With r²SCAN, we obtain for Sb substituting for B (Sb(B)) in cubic BAs (F-43m, no. 216) (1 in 27) a lattice constant a of 4.838 Å, a mean distance between the dopant and its 4 nearest neighbours of 2.498 Å and a change in average atomic volume of 3.456 %.
Calculations on Au substituting for Co in Co2AlSi2 (P-3m1) (1 in 12) with r²SCAN yield a lattice constant a of 3.935 Å, a lattice parameter c of 4.627 Å, a mean distance between the dopant and its 11 nearest neighbours of 2.609 Å and a change in average atomic volume of 3.104 %.
Calculations on Ga6Al2N5As3 (P1, no. 1) with r²SCAN yield a lattice constant a of 3.480 Å, a cell parameter along the b axis of 6.703 Å and a lattice parameter c of 10.72 Å.
With r²SCAN, we obtain for vanadium substituting for Ti (next to 8 Mn) in intermetallic Ti4Mn3Fe (P4/mmm, no. 123) (1 in 16) (remark: doubtful) a lattice constant a of 3.000 Å, a lattice parameter c of 11.98 Å, a mean distance between the dopant and its 8 nearest neighbours of 2.557 Å and a change in average atomic volume of -0.575 %.
Calculations on stannite Cu2HgSiTe4 with r²SCAN yield a lattice constant a of 6.151 Å and a lattice parameter c of 11.84 Å. In the lab, it shows a = 6.095 Å (tetragonal).
Calculations on potassium rhenium hydride (K3ReH6) (Fm-3m, no. 225) with r²SCAN yield a lattice constant a of 8.531 Å.
Calculations on Cu substituting for Mg (Cu(Mg)) in magnesium zinc selenide (MgZn2Se3) (I-4m2, no. 119) (11.1% Cu) with r²SCAN yield a lattice constant a of 4.046 Å, a lattice parameter c of 17.36 Å, a mean distance between the dopant and its 4 nearest neighbours of 2.433 Å and a change in average atomic volume of -0.839 %.
Calculations on Te substituting for Se (Te(Se)) (next to 1 Hf and 2 Ta) in titanium hafnium tantalum selenide (TiHf2TaSe8) (C2/m, no. 12) (1 in 24) with r2SCAN+D3(BJ) yield a lattice constant a of 13.97 Å, a cell parameter along the b axis of 3.636 Å, a lattice parameter c of 12.63 Å, a mean distance between the dopant and its 3 nearest neighbours of 2.820 Å and a change in average atomic volume of 1.177 %.
With r²SCAN, we obtain for MoSiC2 (R3m, no. 160) a lattice constant a of 3.118 Å and a lattice parameter c of 32.87 Å.
With r²SCAN, we obtain for intermetallic Ag9Zn2Ga (P4/mmm, no. 123) a lattice constant a of 4.085 Å and a lattice parameter c of 11.95 Å.
With r²SCAN, we obtain for I substituting for Te (I(Te)) in Pb3S2Te (P-1, no. 2) (1 in 4) a lattice constant a of 4.391 Å, a cell parameter along the b axis of 7.558 Å, a lattice parameter c of 11.54 Å, a mean distance between the dopant and its 6 nearest neighbours of 3.358 Å and a change in average atomic volume of 1.508 %.
Calculations on Ca2ZnO3 (Cmc21) with r²SCAN yield a lattice constant a of 11.25 Å, a cell parameter along the b axis of 6.483 Å and a lattice parameter c of 4.831 Å.
With r²SCAN, we obtain for Cd substituting for Al (site 1 of 3) in Ru7CuAl6 (P4/mmm) (16.7% Cd) a lattice constant a of 2.980 Å, a lattice parameter c of 21.48 Å, a mean distance between the dopant and its 8 nearest neighbours of 2.826 Å and a change in average atomic volume of 3.365 %.
Calculations on intermetallic TaV2Co5 (Cmmm, no. 65) with GGA-PBEsol yield a lattice constant a of 6.982 Å, a cell parameter along the b axis of 7.380 Å, a lattice parameter c of 3.590 Å, a crystal density of 10.37 g cm⁻³, a mean NN distance of 2.421 Å and a V–neighbour distance averaged over the 12 closest atoms of 2.548 Å.
Calculations on a two-dimensional crystal of InVCGe with r²SCAN yield a lattice constant a of 2.963 Å, a mean NN distance of 2.315 Å, a thickness between the outermost atoms of 4.958 Å and an In–neighbour distance averaged over the 9 closest atoms of 2.966 Å.
Calculations on intermetallic HfRhCuZn (F-43m, no. 216) with r²SCAN yield a lattice constant a of 6.213 Å, a crystal density of 11.37 g cm⁻³, a mean NN distance of 2.690 Å and a shortest interatomic distance d_min of 2.690 Å.
Calculations on δ′-Ti2N with r²SCAN yield a lattice constant a of 4.129 Å and a lattice parameter c of 8.850 Å. When it is measured, a = 4.226, c = 8.452 Å (tetragonal ordered, annealed at 800 K).
Calculations on intermetallic IrCo5Ni (Cm, no. 8) with GGA-PBEsol yield a lattice constant a of 4.384 Å, a cell parameter along the b axis of 2.536 Å, a lattice parameter c of 14.15 Å, a crystal density of 11.58 g cm⁻³, a mean NN distance of 2.445 Å and an Ir–neighbour distance averaged over the 12 closest atoms of 2.563 Å.
Calculations on Al substituting for Ru (Al(Ru)) in orthorhombic RuB2 (1 in 8) with r²SCAN yield a lattice constant a of 2.855 Å, a cell parameter along the b axis of 4.643 Å, a lattice parameter c of 4.045 Å, a mean distance between the dopant and its 8 nearest neighbours of 2.224 Å and a change in average atomic volume of -0.281 %.
Calculations on Sb substituting for Te (Sb(Te)) (next to 1 Pt and 2 V) in a sheet of platinum vanadium telluride (PtV2Te6) (1 in 18) with r²SCAN yield a lattice constant a of 3.703 Å, a cell parameter along the b axis of 19.78 Å, a thickness between the outermost atoms of 3.784 Å, a mean distance between the dopant and its 3 nearest neighbours of 2.754 Å and a relative change in area per atom of -0.367 %.
Calculations on GeSbTe3 (Cm, no. 8) with rev-vdW-DF2 yield a lattice constant a of 7.160 Å, a cell parameter along the b axis of 4.138 Å, a lattice parameter c of 10.42 Å, a crystal density of 6.382 g cm⁻³, a mean NN distance of 2.962 Å and a Ge–neighbour distance averaged over the 6 closest atoms of 2.982 Å.
With r²SCAN, we obtain for Nb substituting for W (Nb(W)) in lead cobalt tungsten oxide (Pb2CoWO6) (C2/m, no. 12) (1 in 4) (remark: not the ground state) a lattice constant a of 9.678 Å, a cell parameter along the b axis of 5.649 Å, a lattice parameter c of 5.709 Å, a mean distance between the dopant and its 6 nearest neighbours of 1.995 Å and a change in average atomic volume of -0.264 %.
With r²SCAN, we obtain for Pb substituting for In (site 2 of 2) in In3Al3B2N8 (Cmm2) (1 in 6) a lattice constant a of 6.204 Å, a cell parameter along the b axis of 6.339 Å, a lattice parameter c of 8.868 Å, a mean distance between the dopant and its 4 nearest neighbours of 2.177 Å and a change in average atomic volume of 1.157 %.
Calculations on Y substituting for Ca in Ca2MgCu4Si3 (C222) (1 in 6) with r²SCAN yield a lattice constant a of 5.773 Å, a cell parameter along the b axis of 5.779 Å, a lattice parameter c of 10.03 Å, a mean distance between the dopant and its 17 nearest neighbours of 3.187 Å and a change in average atomic volume of -0.560 %.
With r²SCAN, we obtain for W substituting for Al (site 2 of 2) in D022 VAl3 (I4/mmm) (3.7% W) a lattice constant a of 3.767 Å, a lattice parameter c of 8.197 Å, a mean distance between the dopant and its 12 nearest neighbours of 2.722 Å and a change in average atomic volume of 0.687 %.
With r²SCAN, we obtain for Zn substituting for Al (Zn(Al)) in Al2SiTe (I-42d, no. 122) (1 in 16) a lattice constant a of 5.932 Å, a lattice parameter c of 11.98 Å, a mean distance between the dopant and its 4 nearest neighbours of 2.578 Å and a change in average atomic volume of -0.365 %.
With r²SCAN, we obtain for Nb substituting for Re (Nb(Re)) in lithium rhenium oxide (Li2ReO3) (R-3c, no. 167) (1 in 8) a lattice constant a of 4.988 Å, a lattice parameter c of 14.87 Å, a mean distance between the dopant and its 6 nearest neighbours of 2.016 Å and a change in average atomic volume of 0.357 %.
Calculations on Li6AsSb (P-6m2) with GGA-PBEsol yield a lattice constant a of 4.515 Å, a lattice parameter c of 8.035 Å, a crystal density of 2.790 g cm⁻³, a mean NN distance of 2.595 Å and a shortest interatomic distance d_min of 2.532 Å.
Calculations on intermetallic Au5Ag6Ga (Immm, no. 71) with r²SCAN yield a lattice constant a of 4.031 Å, a cell parameter along the b axis of 8.470 Å, a lattice parameter c of 12.13 Å, a crystal density of 13.65 g cm⁻³, a mean NN distance of 2.839 Å and a shortest interatomic distance d_min of 2.769 Å.
With HSE, we obtain for niobium gallium selenide (NbGa11Se18) (P1, no. 1) a lattice constant a of 8.838 Å, a cell parameter along the b axis of 8.855 Å and a lattice parameter c of 10.94 Å.
With r²SCAN, we obtain for intermetallic Ag2Cu3NiSn2 (Pm, no. 6) a lattice constant a of 4.795 Å, a cell parameter along the b axis of 4.404 Å and a lattice parameter c of 5.830 Å.
Calculations on Al substituting for Hg in HgPo (P3121) (1 in 12) with r²SCAN yield a lattice constant a of 4.683 Å, a lattice parameter c of 10.69 Å, a mean distance between the dopant and its 4 nearest neighbours of 2.757 Å and a change in average atomic volume of -1.177 %.